Simulation summary

When monoclinic C8H4N8Tl2 (C2/c, monoclinic) is calculated with r2SCAN+rVV10, the electron mass (at 7° from the normal to the bc plane) is 1.6 m_e, the electron mass (along b) is 5.2 m_e and the electron mass (at 7° from c) is 23 m_e.

We ran r2SCAN meta-GGA on orthorhombic strontium titanium hydride SrTiH5 (Pnma, orthorhombic) and found that its electron mass (along a) is 2.9 m_e, its electron mass (along b) is 17 m_e and its electron mass (along c) is 20 m_e.

When trigonal zinc nickel palladium fluoride ZnNiPdF6 (P-31c, trigonal) is calculated with r2SCAN+U, the electron mass (in the ab plane) is 3.6 m_e and the electron mass (along c) is 2.2 m_e.

We ran r2SCAN meta-GGA on tetragonal bismuth copper aluminum sulfide BiCu2AlS4 (I-42m, tetragonal) and found that its electron mass (in the ab plane) is 0.65 m_e and its electron mass (along c) is 2.0 m_e.